First-principles data

SiO$_{2}$(101) (α-cristobalite, OSiMe3: 2.4 nm⁻², OH: 2.4 nm⁻²), C atom (in C6H10; bonded to 2 C, and to C of the surface) of reacted 3-hexyne (turned into C7H13 (with CH3 from the slab, on Si)), adsorbed at an areal density of 0.61/nm² by r²SCAN on r²SCAN+rVV10 geometries (remark: one of several forms of this termination; other products may be lower) → ground-state Bader charge of C -0.09 e, Bader charge on C in the core-hole state, including the charge of the hole -1.16 e, adsorbate Bader electron gain in the core-hole state (overstates charge transfer) 0.69
SiMe3Cl adsorbed on hydroxylated β-Ga2O3(010), with 5.8 terminal OH and 5.8 bridging OH per nm², adsorbed as the whole molecule, 0.73 per square nanometre by ωB97M-V//r²SCAN+rVV10 (remark: not checked against measurements; at best metastable, as a reacted form is lower in r2SCAN+rVV10) → ΔE$_{ads}$ (negative means binding) -0.71 eV
hydroxylated monoclinic HfO2(001), with 7.6 bridging OH per nm², etch step *Hf + *OH + HF(g) + H2O(g) → *Hf-F + H2O(g) + H2O(g) (HF turning OH into H2O, with H2O as the proton's relay), 1.06 nm² cell by transition-state theory on HSE06-D3(BJ)//r²SCAN+rVV10 (remark: not checked against measurements; a lower path may exist; the barrier may be largely the molecule's release from another site; the products lie above the transition state) → log10 of the surface reaction rate constant in s⁻¹ at 25 °C, from the adsorbed state 11.0, log10 of the surface reaction rate constant in s⁻¹ at 250 °C, from the adsorbed state 11.9
sublimation In2(CH2SiMe3)4(OiPr)2(s) → In2(CH2SiMe3)4(OiPr)2(g) (CH2SiMe3 has SMILES C[Si](C)(C)[CH2-]), P$\bar{1}$ molecular crystal with 2 formula units in the primitive unit cell by r²SCAN+rVV10//rev-vdW-DF2 (remark: the same calculation in rev-vdW-DF2 missed its lab check on differences between like compounds) → static energy of sublimation ΔE$_{sub}$, phonons and molecular vibrations excluded 160.4 kJ mol⁻¹, sublimation enthalpy at 298 K from the static energy with a −2RT correction 155.4 kJ mol⁻¹
the gas-phase reaction SiI3OCH3 → SiIOCH3 + I2 by transition-state theory on r²SCAN-D4//PBE0-D3(BJ) with Lindemann falloff (remark: the same calculation in ωB97M-V missed its lab check on main-group rates; the saddle lies below the separated products; the program warned about an electronic state) → log10 k(T, p) in s⁻¹ for T = 300 °C, p = 100 Pa, bath gas N$_{2}$ -10.5
gas-phase ion-pair formation e⁻ + AlMe2(OEt) → AlMe(OEt)⁺ + CH3⁻ + e⁻ by B2GP-PLYP-D3(BJ)//ωB97X-D3(BJ) (remark: not checked against measurements) → reaction threshold energy from thermochemistry at 0 K 9.75 eV
Ge-terminated Si(001)-(2×1), clean apart from the reaction site, with Ge as the top atomic layer, reaction SiH3* → SiH2* + H* (decomposition of an adsorbed fragment; the group's H moves to a surface Ge atom that is three or more bonds from its site, and its Si atom bonds to a surface Ge atom that is two bonds from its site) at the two atoms of one dimer (Ge-SiH3 and Ge-H), periodic surface cell, 2.36 nm² by r²SCAN+rVV10 (remark: this method missed its lab check on barriers; a state with two lone dangling bonds may have a lower, spin-polarized form) → E$_{a}$ 1.47 eV, barrier for the reverse reaction 1.40 eV
fluorine substituting for oxygen in amorphous indium gallium zinc oxide (In:Ga:Zn = 1:1:2), site-averaged (n = 4), host O bonded to 2 Ga and 1 Zn before substitution by HSE (remark: a learned potential made the glass; not checked against measurements) → ΔE$_{rxn}$ of O vacancy filling (½F$_{2}$ reference, charge 0 → +1, E$_{F}$ = E$_{C}$, negative when favored) -4.17 eV
amorphous SiC:H dielectric whose H atomic fraction is 42% (represented by Si$_{40}$C$_{44}$H$_{60}$), reaction Si-Si + H2 → Si-H + H-Si of one molecule with one Si-Si bond, at one 2.29 Å bond picked for a low transition state, with the attacked Si bonded to 2 C and 2 Si, and the leaving Si to 1 H, 2 C and 1 Si at angles of 94°, 107° and 116° to the bond by transition-state theory on r²SCAN+rVV10 (remark: not checked against measurements; the glass is a bond-switching model; other bonds change too; no tunnelling or back reaction) → decadic logarithm of the kinetic prefactor in s⁻¹ with the zero-point vibrational term at 900 °C 11.9
CHNH adsorbed on Ni-terminated δ-Ni2Si(100) (axes b < a < c) by r²SCAN+rVV10//rev-vdW-DF2 (remark: the same calculation in rev-vdW-DF2 missed its lab check) → ΔE$_{f}$ (vs. CH$_{4}$(g), NH$_{3}$(g), H$_{2}$(g)) 1.32 eV
a-InGaZnO$_{4}$ (low density, 4.75 g/cc), In atom (neighbours O at 2.05, 2.06, 2.19, 2.25 and 2.31 Å; nearest metal In at 3.20 Å; 2.76 Å from the defect) at interstitial H (charge +1; as a hydroxyl; nearest metals In at 2.8 Å, In at 2.8 Å, Ga at 2.8 Å, In at 2.9 Å and Ga at 2.9 Å) by HSE06 ΔSCF on r²SCAN geometries (remark: not checked against measurements; a learned potential made the glass; without the cell's charged background, about 0.2 eV higher per unit of positive charge) → In 3d core-level shift (CLS) from the mean In binding energy in the pristine film 0.65 eV
transition state of the gas-phase silylation Co(tmeda)Cl2 + Si2H6 → Co(tmeda)(SiH3)Cl + SiH3Cl, quartet path; tmeda: tetramethylethylenediamine by ωB97X-D3(BJ) → bond-forming Si···Cl distance 2.25 Å, MBO(Si···Cl) for the bond being formed 0.75